Computed values

compound & system & functional & remark & C 1s XPS peak position on a binding-energy scale zeroed at the adsorbate-free surface's vacuum level and calibrated with one measured line [eV] \\
\hline
hydroxylated wurtzite ZnO(0001), with 5.6 bridging OH per nm² & C atom (in C6H18N3Zr; bonded to 3 H and N; one of 6 alike) of the adsorbed product of the step O-H* + Zr(NMe2)4 → O-Zr(NMe2)3* + HNMe2, coverage 0.92 per nm² & PBEsol ΔSCF on r2SCAN+rVV10 geometries & its lab check passed, but had no case like this; the slab has an unscreened polarization field; the slab's own field lowers the top's lines by roughly 0.2 eV against the substrate's; the product may have lower forms & 288.61 \\